First-principles data

At the r2SCAN level, the (100) surface of Ru3Sn7 (Im-3m) (ending in half a plane of Sn over RuSn4) shows an outward relaxation of surface Sn atoms relative to the slab center of -0.01 Å. According to r2SCAN, the (10-10) CaCu5-type SrPt5 surface (Pt termination above 2 Pt and, on the other side, SrPt termination above Pt) has an averaged surface energy E_surf of 1.56 J/m² and an azimuthally averaged mean surface stress (tensile > 0) of 1.2 N/m. At the r2SCAN level, a randomly mixed alloy of Gd0.5Bi0.5VO4 (I4_1/amd) shows an average Gd–O nearest-neighbor distance of 2.41 Å and an average Bi–O nearest-neighbor distance of 2.44 Å. According to r2SCAN, the (100) MoCoB surface (Pnma) (a half-occupied layer of Mo termination above Co) has a work function of 3.91 eV. According to r2SCAN, Ga on Hf's site next to Ga on Hf's site in HfZrO4 (Pc) (an ordered alloy) (remark: the host may rearrange around Ga_Hf–Ga_Hf(+1); a lower state of Ga_Hf–Ga_Hf(+1) may be missing; the host may rearrange around Ga_Hf(+1)) has a pairing energy for Ga_Hf^× + Ga_Hf^• ⇌ (Ga_Hf–Ga_Hf)^• (isolated defects minus complex) of 0.52 eV. At the r2SCAN level, the (210) Ca2NF surface (Fd-3m) (Ca termination above Ca2N2F2) shows a γ_surf of 1.08 J/m². According to r2SCAN+rVV10 with HSE06 band edges, a S vacancy defect (Vac_S) in BaTeS3 (Pnma) (Wyckoff position 8d at (0.12, 0.51, 0.84)) (remark: further charges may be stable) has a zero-phonon line for electron capture in charge state +1 of 1.83 eV, a relaxation energy E_rel (electron capture, initial charge +1) of 0.41 eV, an average phonon energy ⟨ħω⟩ for electron trapping at a defect of charge +1 of 25 meV, a lower bound on the electron–phonon coupling strength (Huang–Rhys S) for electron capture at defect charge +1 of 16.7, a classical barrier height Eb for radiationless electron capture at defect charge +1 of 1.21 eV and a luminescence peak if a centre of charge +1 captures an electron radiatively of 1.41 eV. At the HSE06 level, interstitial Cu (Cu_i) in coesite (SiO2) shows an E(2+/+) - E_VBM of 1.38 eV, an E_CBM - E(2+/+) of 6.32 eV, an E(+/0) - E_VBM of 6.04 eV, an E_CBM - E(+/0) of 1.67 eV, an E(0/-) - E_VBM of 6.07 eV and an E_CBM - E(0/-) of 1.64 eV. According to r2SCAN, the (101) surface of UCu2Si2 (I4/mmm) (ending in half a plane of U over Cu) has a mean in-plane tensile surface stress of 0.7 N/m. At the r2SCAN+U+rVV10 level, the (0001) rhombohedral CrBr3 surface (3 Br termination above 2 Cr) shows a m_loc of the uppermost Cr sites of 2.91 μ_B. At the r2SCAN level, a neutral O vacancy in MgZnO2 (R-3m) (O-rich) shows a formation energy without structural relaxation of 5.98 eV and a Δμ_tot of 0.0 μ_B. According to HSE06, WMoSe4 (Cmm2) has a theoretical energy band gap of an isolated layer of 1.94 eV. At the PBE0 level, a Sr substitutional on Hf next to a Ta substitutional on Hf (Sr_Hf–Ta_Hf) in ferroelectric orthorhombic HfO2 (remark: some electrons of Sr_Hf–Ta_Hf(-6) may be the host's own; Sr_Hf–Ta_Hf(-6) may not be converged; some electrons of Ta_Hf(-4) may be the host's own) shows a pairing energy for Sr_Hf′′ + Ta_Hf′′′′ ⇌ (Sr_Hf–Ta_Hf)′′′′′′ (isolated defects minus complex) of -0.93 eV. According to r2SCAN, the (001) CaLu2O4 surface (Pnma) (O termination above O and Ca) has a γ_surf of 1.07 J/m². At the r2SCAN with HSE06 band edges level, a Sn vacancy defect (Va_Sn) in SrSnV2O8 (C2/c) (growth conditions most conducive to defect formation) (remark: further charges may be stable) shows a defect formation enthalpy with the Fermi energy at midgap of 5.97 eV. At the r2SCAN+rVV10 with HSE06 band edges level, Cr on As's site in orpiment (As2S3) (P21/c) (site 4e at 0.38 0.18 0.01, in the growth that favours it most) shows an E_f(q = -3, EF = E_VBM) of 10.07 eV.